First-principles data

Q: What does r2SCAN+rVV10 give for I4/mmm TiAl3(112) on I-42m NiSi3P4(102)?
A: The shortest distance across is 2.34 Å and the interface dipole is -0.766 eV.

Task: estimate the r2SCAN+rVV10 with HSE06 band edges result for Pm-3m Ca3SnO(100) on Fm-3m RbBr(100).
Answer: valence offset (film less substrate) 5.60 eV and conduction offset (film less substrate) 0.480 eV

Q: What does r2SCAN+rVV10 with HSE06 band edges give for Im-3 IrP3(100) on Pnma CaZrO3(010)?
A: The valence offset (film less substrate) is 3.64 eV and the conduction offset (film less substrate) is -1.30 eV.

Q: What does r2SCAN+rVV10 give for Cu (001) deposited on YVO4 (100) (zircon structure) (remark: this method failed a lab check: a work of adhesion's change between two substrates)?
A: The work of separation is 0.830 J/m², the work of adhesion (at most twice the metal's surface energy) is 0.825 J/m² and the contact angle is 126 degrees.

Task: estimate the HSE06 with r2SCAN's spin-orbit shift result for ZrSeS on MoSi2N4.
Answer: calculated lower sheet's gap 2.40 eV and calculated upper sheet's gap 1.38 eV

Task: estimate the r2SCAN+rVV10 result for the SrZn2As2 (0001) [P-3m1]/MoSe2 (0001) [P6_3/mmc] interface.
Answer: work of separation 0.373 J/m², shortest distance across 2.92 Å and interface dipole 0.109 eV

Q: What does r2SCAN+rVV10 with HSE06 band edges give for Fm-3m Cu(111) on Cccm SrGa2Te4(110), fit 2 (remark: this method failed a lab check: a barrier's change between two metals on one substrate)?
A: The electron barrier is 0.103 eV and the hole barrier is 0.744 eV.

Q: What does r2SCAN+rVV10 give for C2/m Hf2Te(100) on Pnma TiSi(110)?
A: The work of separation is 1.90 J/m², the shortest distance across is 2.66 Å and the contact potential is -0.0184 eV.

Task: estimate the r2SCAN result for the rhombohedral La3YO6(12-32) surface [No. 148].
Answer: surface energy 1.08 J/m²

Task: estimate the r2SCAN result for a Ni2Si/CdS (10-10) Schottky junction.
Answer: interface energy 1.73 J/m²

Q: What does r2SCAN give for tetragonal ZrTi2Sb [No. 131] (spin-unpolarized)?
A: The volume is 19.2 Å³ per atom.

Task: estimate the a learned potential, on a structure that it relaxed and DFT didn't result for CaZn2 [Imma] (partner: Al(111), face: (1 0 0)).
Answer: work of adhesion to Al(111) by a learned potential, on a structure that it relaxed and DFT didn't 1.88 J/m², wetting ratio with Al(111) by a learned potential, on a structure that it relaxed and DFT didn't 0.88 and energy of the interface with Al(111) by a learned potential, on a structure that it relaxed and DFT didn't 0.23 J/m²

Q: What does r2SCAN+rVV10 give for the Na (110) [Im-3m]/CoSi (100) [P2_13] interface, fit 4?
A: The work of separation is 1.38 J/m², the shortest distance across is 2.79 Å and the contact potential is -1.68 eV.

Q: What does r2SCAN+rVV10 give for Pm-3n Nb3Pt(110) on Ima2 Ca2Al2O5(010)?
A: The shortest distance across is 2.09 Å and the interface dipole is 1.11 eV.

Task: estimate the r2SCAN+rVV10 with HSE06 band edges result for the MgS (100) [Fm-3m]/NaInSe2 (10-14) [R-3m] interface.
Answer: valence offset (film less substrate) -0.345 eV and conduction offset (film less substrate) 1.71 eV

Q: What does r2SCAN+rVV10 give for the TiO (201) [C2/m]/ZrB2 (0001) [P6/mmm] interface?
A: The work of separation is 4.61 J/m², the shortest distance across is 2.20 Å and the contact potential is -3.14 eV.

Task: estimate the r2SCAN with HSE06 band edges result for ZrN on BeTe(001) (remark: this method failed a lab check: a barrier's change between two contacts on one III–V crystal; this method failed a lab check: a barrier's change between two nitrides or other such compounds on Si or Ge).
Answer: electron barrier 2.01 eV and hole barrier 0.399 eV

Q: What does r2SCAN+rVV10 give for the Nb3B2 (100) [P4/mbm]/LaMg (110) [Pm-3m] interface, fit 4?
A: The work of separation is 2.91 J/m², the shortest distance across is 2.52 Å and the contact potential is 0.586 eV.

Task: estimate the r2SCAN+rVV10 result for the WSe2 (0001) [P6_3/mmc]/Ar (111) [Fm-3m] interface.
Answer: work of separation 0.148 J/m², shortest distance across 3.85 Å and interface dipole 0.0720 eV

Q: What does r2SCAN give for a-Al0.9Ca0.1O1.45 deposited on GaN (remark: a learned potential made the glass)?
A: The insulator density is 2.74 g/cm³ and the insulator's optical permittivity is 2.58.

Task: estimate the r2SCAN+rVV10 with HSE06 band edges result for the LaScO3 (001) [Pnma]/BaZrO3 (110) [Pm-3m] interface.
Answer: valence offset (film less substrate) 0.159 eV and conduction offset (film less substrate) 1.32 eV

Task: estimate the r2SCAN+rVV10 with HSE06 band edges result for the Cr2O3 (10-11) [R-3c]/Fe2O3 (10-11) [R-3c] interface, fit 3.
Answer: valence offset (film less substrate) -0.0784 eV and conduction offset (film less substrate) 1.02 eV

Q: What does r2SCAN+rVV10 with HSE06 band edges give for the OsSb2 (110) [Pnnm]/MoTe2 (0001) [P6_3/mmc] interface?
A: The valence offset (film less substrate) is -0.159 eV and the conduction offset (film less substrate) is -0.483 eV.

Q: What does r2SCAN+rVV10 give for rhombohedral La3BiO6 [No. 148]?
A: The work of adhesion to Al(111) by r2SCAN+rVV10 is 1.17 J/m², the energy of the interface with Al(111) by r2SCAN+rVV10 is 0.72 J/m² and the wetting ratio with Al(111) by r2SCAN+rVV10 is 0.534.

Q: What does HSE06 with spin–orbit coupling give for In0.125Ga0.875N/In0.125Al0.25Ga0.625N on GaN(0001)?
A: The electron barrier from the first layer into the second is 0.260 eV, the calculated first layer's gap is 2.75 eV and the calculated second layer's gap is 3.20 eV.

Task: estimate the r2SCAN+rVV10 result for the ZnF2 (100) [P4_2/mnm]/Si (100) [Fd-3m] interface, fit 3.
Answer: work of separation 1.35 J/m², shortest distance across 1.67 Å and interface dipole -0.296 eV

Q: What does r2SCAN+rVV10 with HSE06 band edges give for NiAl(110) on LaAlO3(11−20) (rhombohedral perovskite structure)?
A: The electron barrier is 1.45 eV.

Task: estimate the r2SCAN+rVV10 result for the Au (111) [Fm-3m]/Cu (100) [Fm-3m] interface, fit 3.
Answer: work of separation 3.06 J/m², shortest distance across 2.58 Å and contact potential 0.602 eV

Q: What does HSE06 with spin–orbit coupling give for the Si0.125Ge0.875/Si0.59375Ge0.40625 heterojunction, strained to Si0.25Ge0.75 (001)?
A: The electron barrier from the first layer into the second is -0.415 eV, the hole barrier from the first layer into the second is 0.331 eV, the calculated first layer's gap is 0.856 eV and the calculated second layer's gap is 0.772 eV.

Task: estimate the r2SCAN+rVV10 result for Cd(0001) on GeO2(0001) (quartz structure).
Answer: spacing 3.13 Å

Task: estimate the r2SCAN+rVV10 result for the HfSe2 (0001) [P-3m1]/Ta3N5 (001) [Cmcm] interface.
Answer: work of separation 0.457 J/m², shortest distance across 2.95 Å and interface dipole -0.0103 eV

Q: What does r2SCAN give for hexagonal Hf2Te [No. 194]?
A: The net moment is 0.00 μB per atom.